Calculated properties

CdI2-type VCl2 (P-3m1), at 600 K by r²SCAN+U+rVV10 -> single-grain lattice thermal conductivity κ_l (a axis, 100 nm grain) 6.7 W/m·K, lattice thermal conductivity along the b axis within a single 100 nm grain 6.7 W/m·K, lattice thermal conductivity along the c axis within a single 100 nm grain 0.60 W/m·K
MgZnF4 (Pnc2), at 600 K by r2SCAN -> single-grain lattice thermal conductivity κ_l (a axis, 100 nm grain) 2.9 W/m·K, lattice thermal conductivity along the b axis within a single 100 nm grain 2.8 W/m·K, lattice thermal conductivity along the c axis within a single 100 nm grain 3.1 W/m·K
Hf3ZrS8 (R-3m, no. 166), at 300 K by r²SCAN+rVV10 -> single-grain lattice thermal conductivity κ_l (a axis, 100 nm grain) 5.7 W/m·K, lattice thermal conductivity along the b axis within a single 100 nm grain 5.7 W/m·K, lattice thermal conductivity along the c axis within a single 100 nm grain 1.1 W/m·K
PtGeS3 (C2/m), at 600 K by r²SCAN+rVV10 -> single-grain lattice thermal conductivity κ_l (a axis, 100 nm grain) 0.58 W/m·K, lattice thermal conductivity along the b axis within a single 100 nm grain 17 W/m·K, lattice thermal conductivity along the c axis within a single 100 nm grain 0.72 W/m·K
CaMg14NiO16 (Pmmm, no. 47), at 300 K by r²SCAN+U -> single-grain lattice thermal conductivity κ_l (a axis, 100 nm grain) 11 W/m·K, lattice thermal conductivity along the b axis within a single 100 nm grain 9.8 W/m·K, lattice thermal conductivity along the c axis within a single 100 nm grain 10 W/m·K
HfV2O6 (C2/m), at 300 K by r²SCAN+U -> single-grain lattice thermal conductivity κ_l (a axis, 100 nm grain) 3.7 W/m·K, lattice thermal conductivity along the b axis within a single 100 nm grain 6.1 W/m·K, lattice thermal conductivity along the c axis within a single 100 nm grain 4.5 W/m·K
BaCaS2 (R-3m, no. 166), at 300 K by r²SCAN+rVV10 -> single-grain lattice thermal conductivity κ_l (a axis, 100 nm grain) 3.8 W/m·K, lattice thermal conductivity along the b axis within a single 100 nm grain 3.8 W/m·K, lattice thermal conductivity along the c axis within a single 100 nm grain 2.5 W/m·K
Y2Cu(SO4)2(TeO3)2 (P-1, no. 2), at 300 K by r2SCAN -> single-grain lattice thermal conductivity κ_l (a axis, 100 nm grain) 2.3 W/m·K, lattice thermal conductivity along the b axis within a single 100 nm grain 1.5 W/m·K, lattice thermal conductivity along the c axis within a single 100 nm grain 1.7 W/m·K